ωB97M-V//ωB97X-D3(BJ) gives the gas-phase ligand exchange Sc(N(CH3)2)3 + AlH3 → ScH(N(CH3)2)2 + AlH2(N(CH3)2) (remark: not checked against measurements) a reaction enthalpy ΔH$_{r}$ (298 K) of -3.1 kJ mol⁻¹, a free enthalpy of reaction Δ$_{r}$G at 100 °C and 1 bar of -10.3 kJ mol⁻¹, a free enthalpy of reaction Δ$_{r}$G at 200 °C and 1 bar of -13.3 kJ mol⁻¹, a free enthalpy of reaction Δ$_{r}$G at 300 °C and 1 bar of -16.5 kJ mol⁻¹ and a free enthalpy of reaction Δ$_{r}$G at 400 °C and 1 bar of -19.8 kJ mol⁻¹.
PBE0-D3(BJ) predicts that the gas-phase reaction PtF3 → PtF2 + F (remark: not checked against measurements; spin-orbit coupling is treated only roughly) has a heat of reaction, ΔH, at 298 K of 218.7 kJ mol⁻¹ and an entropy of reaction at 298 K and 1 bar of 101 J/(mol K).
CCSD(T)//PBE0-D3(BJ) predicts that the gas-phase reaction SiH2(NMe2)2 + HF → SiH2F(NMe2) + HNMe2 (remark: not checked against measurements) has a ΔrH(298 K) of -84.1 kJ mol⁻¹.
CCSD(T)//PBE0-D3(BJ) gives the gas-phase reaction Ir(iPr-amd)(C2H4)2 + NH3 → Ir(NH2)(C2H4)2 + HiPr-amd (iPr-amd: N,N'-diisopropylacetamidinato) (remark: not checked against measurements) a ΔrH(298 K) of 150.0 kJ mol⁻¹.
PW6B95-D3(BJ)//ωB97X-D3(BJ) gives the gas-phase ligand exchange SiHCl3 + Al(CH3)3 → SiCl3CH3 + AlH(CH3)2 (remark: not checked against measurements) a reaction enthalpy ΔH$_{r}$ (298 K) of -17.9 kJ mol⁻¹.
ωB97M-V//PBE0-D3(BJ) predicts that the gas-phase reaction AlH2Br → AlHBr + H (remark: not checked against measurements) has a heat of reaction, ΔH, at 298 K of 353.1 kJ mol⁻¹.
optB88-vdW//PBE0-D3(BJ) predicts that the gas-phase reaction CH3C(CH2)NCCH2 → CH2CCH2 + CH2CNH (remark: not checked against measurements) has a heat of reaction, ΔH, at 298 K of 130.7 kJ mol⁻¹.
r²SCAN-D4//ωB97X-D3(BJ) gives the gas-phase protolysis Pt(MeCp)(CH3)3 + CH3CH(CH3)OH → Pt(CH3CH(CH3)O)(MeCp)(CH3)2 + CH4 (remark: the same calculation in ωB97M-V missed its lab check on transition metals' reaction enthalpies) a reaction enthalpy ΔH$_{r}$ (298 K) of 10.9 kJ mol⁻¹.
CCSD(T)//ωB97X-D3(BJ) predicts that the bimolecular oxidative-addition reaction between Rh(CH$_{2}$CHCH$_{2}$)(CO)(g) and Si$_{2}$H$_{6}$(g) producing Rh(CH$_{2}$CHCH$_{2}$)(SiH$_{3}$)$_{2}$(CO)(g) (remark: the same calculation in ωB97M-V missed its lab check on transition metals' reaction enthalpies; the bond is only partly broken in the product) has a reaction enthalpy ΔH$_{r}$ (298 K) of -177.5 kJ mol⁻¹.
r²SCAN-D4//ωB97X-D3(BJ) predicts that the gas-phase ligand exchange InF3 + BH3 → InHF2 + BH2F (remark: not checked against measurements) has a reaction enthalpy ΔH$_{r}$ (298 K) of -134.4 kJ mol⁻¹.
r²SCAN-D4//PBE0-D3(BJ) predicts that the gas-phase reaction BCl2(O2CH) → BHCl2 + CO2 (remark: not checked against measurements) has a ΔrH(298 K) of 57.3 kJ mol⁻¹.
PW6B95-D3(BJ)//ωB97X-D3(BJ) predicts that the SiH$_{2}$N(CH$_{3}$)$_{2}$ + HCl abstraction channel of the gas-phase Cl + SiH$_{3}$N(CH$_{3}$)$_{2}$ reaction has a reaction enthalpy ΔH$_{r}$ (298 K) of -64.5 kJ mol⁻¹.
ωB97M-V//PBE0-D3(BJ) predicts that the gas-phase reaction SnH3(NEt2) → SnH3(NHEt) + C2H4 (remark: not checked against measurements) has a ΔrH(298 K) of 74.6 kJ mol⁻¹, a Gibbs free energy change of the reaction at 298 K and 1 bar of 25 kJ mol⁻¹, a Gibbs free energy change of the reaction at 500 K and 1 bar of -9 kJ mol⁻¹ and a Gibbs free energy change of the reaction at 700 K and 1 bar of -43 kJ mol⁻¹.
PBE0-D3(BJ) predicts that the gas-phase reaction AsH2(NiPr2) → AsH3 + iPrN=CMe2 (remark: not checked against measurements) has a ΔrH(298 K) of 33.0 kJ mol⁻¹ and an entropy of reaction at 298 K and 1 bar of 173 J/(mol K).
ωB97M-V//ωB97X-D3(BJ) predicts that the TiF$_{3}$ + HF abstraction channel of the gas-phase H + TiF$_{4}$ reaction (remark: this method missed its lab check on transition metals' reaction enthalpies) has a reaction enthalpy ΔH$_{r}$ (298 K) of -26.5 kJ mol⁻¹, a free enthalpy of reaction Δ$_{r}$G at 100 °C and 1 bar of -46.4 kJ mol⁻¹, a free enthalpy of reaction Δ$_{r}$G at 200 °C and 1 bar of -51.3 kJ mol⁻¹, a free enthalpy of reaction Δ$_{r}$G at 300 °C and 1 bar of -55.9 kJ mol⁻¹ and a free enthalpy of reaction Δ$_{r}$G at 400 °C and 1 bar of -60.3 kJ mol⁻¹.
ωB97M(2)//PBE0-D3(BJ) predicts that the gas-phase reaction Ru(acac)3 + H2O → Ru(OH)(acac)2 + Hacac (acac: acetylacetonato) (remark: not checked against measurements) has a ΔrH(298 K) of 151.8 kJ mol⁻¹.
r²SCAN-D4//ωB97X-D3(BJ) predicts that the gas-phase reaction CoCl$_{2}$ + N$_{2}$H$_{4}$ → Co(NH$_{2}$NH)Cl + HCl (remark: the same calculation in ωB97M-V missed its lab check on transition metals' reaction enthalpies) has a reaction enthalpy ΔH$_{r}$ (298 K) of 55.1 kJ mol⁻¹.
PBE0-D3(BJ)//ωB97X-D3(BJ) gives the metathesis reaction GaF$_{3}$ + BH$_{3}$ → GaHF$_{2}$ + BH$_{2}$F in the gas phase (remark: not checked against measurements) a reaction enthalpy ΔH$_{r}$ (298 K) of -99.6 kJ mol⁻¹.
ωB97M-V//ωB97X-D3(BJ) predicts that the gas-phase reaction MoO2Br2 + SiH(OSiH3)3 → MoO2(Si(OSiH3)3)Br + HBr (second reactant: a molecular model of a hydride; surface modeled: silica) (remark: not checked against measurements; a species has a lower, rearranged form) has a reaction enthalpy ΔH$_{r}$ (298 K) of 117.0 kJ mol⁻¹, a free enthalpy of reaction Δ$_{r}$G at 100 °C and 1 bar of 122.5 kJ mol⁻¹, a free enthalpy of reaction Δ$_{r}$G at 200 °C and 1 bar of 124.7 kJ mol⁻¹, a free enthalpy of reaction Δ$_{r}$G at 300 °C and 1 bar of 126.9 kJ mol⁻¹ and a free enthalpy of reaction Δ$_{r}$G at 400 °C and 1 bar of 129.1 kJ mol⁻¹.
ωB97M-V//ωB97X-D3(BJ) gives the gas-phase reaction HfCp2Cl2 + Si(OH)(CH3)(OSiH3)2 → Hf(OSi(CH3)(OSiH3)2)Cp2Cl + HCl (second reactant: a molecular model of a silanol beside a methyl; surface modeled: a low-k organosilicate) (remark: not checked against measurements) a reaction enthalpy ΔH$_{r}$ (298 K) of -4.6 kJ mol⁻¹, a free enthalpy of reaction Δ$_{r}$G at 100 °C and 1 bar of 20.0 kJ mol⁻¹, a free enthalpy of reaction Δ$_{r}$G at 200 °C and 1 bar of 27.1 kJ mol⁻¹, a free enthalpy of reaction Δ$_{r}$G at 300 °C and 1 bar of 34.3 kJ mol⁻¹ and a free enthalpy of reaction Δ$_{r}$G at 400 °C and 1 bar of 41.4 kJ mol⁻¹.
ωB97M-V//PBE0-D3(BJ) predicts that the gas-phase reaction BH2(OtBu) → BH + tBuOH (remark: not checked against measurements) has a ΔrH(298 K) of 494.2 kJ mol⁻¹, a Gibbs free energy change of the reaction at 298 K and 1 bar of 450 kJ mol⁻¹, a Gibbs free energy change of the reaction at 500 K and 1 bar of 419 kJ mol⁻¹ and a Gibbs free energy change of the reaction at 700 K and 1 bar of 388 kJ mol⁻¹.
PBE0-D3(BJ)//ωB97X-D3(BJ) predicts that the bimolecular oxidative-addition reaction between RuH$_{2}$(PF$_{3}$)$_{3}$(g) and H$_{2}$(g) producing RuH$_{4}$(PF$_{3}$)$_{3}$(g) (remark: the same calculation in ωB97M-V missed its lab check on transition metals' reaction enthalpies; a species has a lower, rearranged form) has a reaction enthalpy ΔH$_{r}$ (298 K) of -62.4 kJ mol⁻¹.
PBE0-D3(BJ)//ωB97X-D3(BJ) gives the gas-phase reaction SiHCl$_{3}$ + CH$_{3}$OH → SiCl$_{3}$OCH$_{3}$ + H$_{2}$ a reaction enthalpy ΔH$_{r}$ (298 K) of -97.7 kJ mol⁻¹.
ωB97M-V//ωB97X-D3(BJ) predicts that the gas-phase protolysis Mo(CH2CHCH2)Cp(CO)2 + HCOOH → Mo(CH2CHCH2)(HCOO)(CO)2 + CpH (remark: this method missed its lab check on transition metals' reaction enthalpies) has a reaction enthalpy ΔH$_{r}$ (298 K) of 109.6 kJ mol⁻¹, a free enthalpy of reaction Δ$_{r}$G at 100 °C and 1 bar of 101.7 kJ mol⁻¹, a free enthalpy of reaction Δ$_{r}$G at 200 °C and 1 bar of 99.6 kJ mol⁻¹, a free enthalpy of reaction Δ$_{r}$G at 300 °C and 1 bar of 97.4 kJ mol⁻¹ and a free enthalpy of reaction Δ$_{r}$G at 400 °C and 1 bar of 95.2 kJ mol⁻¹.
PBE0-D3(BJ)//ωB97X-D3(BJ) predicts that the gas-phase addition MoO2F2 + H2O → MoO(OH)2F2 (remark: not checked against measurements) has a reaction enthalpy ΔH$_{r}$ (298 K) of -17.2 kJ mol⁻¹.
r²SCAN-D4//PBE0-D3(BJ) gives the gas-phase reaction CH2CO → CH2 + CO (remark: not checked against measurements) a heat of reaction, ΔH, at 298 K of 346.5 kJ mol⁻¹.
r²SCAN-D4//ωB97X-D3(BJ) predicts that the gas-phase reaction of Ti(N(CH$_{3}$)$_{2}$)4 with Si$_{2}$H$_{6}$ to form Ti(N(CH$_{3}$)$_{2}$)3(SiH$_{3}$) and SiH$_{3}$N(CH$_{3}$)$_{2}$ (remark: not checked against measurements) has a reaction enthalpy ΔH$_{r}$ (298 K) of 39.4 kJ mol⁻¹.
ωB97M-V//ωB97X-D3(BJ) gives the gas-phase abstraction Ta((CH3)3CN)(N(CH3)2)3 + H → Ta(CH3C(CH2)(CH3)N)(N(CH3)2)3 + H2 (remark: this method missed its lab check on transition metals' reaction enthalpies) a reaction enthalpy ΔH$_{r}$ (298 K) of -0.7 kJ mol⁻¹, a free enthalpy of reaction Δ$_{r}$G at 100 °C and 1 bar of -14.4 kJ mol⁻¹, a free enthalpy of reaction Δ$_{r}$G at 200 °C and 1 bar of -18.3 kJ mol⁻¹, a free enthalpy of reaction Δ$_{r}$G at 300 °C and 1 bar of -22.5 kJ mol⁻¹ and a free enthalpy of reaction Δ$_{r}$G at 400 °C and 1 bar of -26.7 kJ mol⁻¹.
ωB97M(2)//PBE0-D3(BJ) predicts that the gas-phase reaction Pt(acac)2 + NH3 → Pt(NH2)(acac) + Hacac (acac: acetylacetonato) (remark: not checked against measurements) has a ΔrH(298 K) of 169.7 kJ mol⁻¹.
PBE0-D3(BJ)//ωB97X-D3(BJ) predicts that the gas-phase reaction HfCl4 + Si(OH)(NH2)3 → Hf(OSi(NH2)3)Cl3 + HCl (second reactant: a molecular model of a silanol on nitride; surface modeled: silicon nitride) (remark: not checked against measurements; the new group bends back onto the metal, which a surface may not allow) has a reaction enthalpy ΔH$_{r}$ (298 K) of -43.3 kJ mol⁻¹.
r²SCAN-D4//ωB97X-D3(BJ) gives the gas-phase reaction HCl + SiH3OSiOSiH3 → SiHCl(OSiH3)2 (second reactant: a molecular model of a twofold Si, which is a silylene; surface modeled: silica) (remark: not checked against measurements) a reaction enthalpy ΔH$_{r}$ (298 K) of -263.8 kJ mol⁻¹.
PW6B95-D3(BJ)//ωB97X-D3(BJ) gives the metathesis reaction ZnCl$_{2}$ + Al(C$_{2}$H$_{5}$)$_{3}$ → Zn(C$_{2}$H$_{5}$)Cl + Al(C$_{2}$H$_{5}$)$_{2}$Cl in the gas phase (remark: not checked against measurements) a reaction enthalpy ΔH$_{r}$ (298 K) of -51.0 kJ mol⁻¹.